{"compound": "MoReS₄", "space_group": "#187", "method": "rev-vdW-DF2", "density of states within about 0.2 eV of the Fermi energy [states/eV per atom]": 0.569, "electron spin polarization in an energy window around E_F [%]": 11.76, "maximum local spin moment [Bohr magnetons]": 0.317}